formula & functional & remark & work of separation [J/m²] \\
\hline
cubic InTe(100) grown on cubic KCl(100) & r2SCAN+rVV10 & this method failed a lab check: work of separation & 0.308 \\
cubic Pt(110) grown on rhombohedral LaAlO$_{3}$(10$\bar{1}$4), fit 2 & r2SCAN+rVV10 & this method failed a lab check: work of separation & 1.74 \\